With DFT-PBEsol, we obtain for MoFeIrSi in R3m a volume of 13.0 Å³/atom.
Calculations on Co2PtNi in P4/mmm with DFT-PBEsol yield a volume of 11.7 Å³/atom.
Calculations on In4PAsBiSb in Pm with DFT-PBEsol yield a volume of 31.3 Å³/atom.
With r2SCAN+D3(BJ), we obtain for TiV3S5Te3 in P3m1 a volume of 20.7 Å³/atom.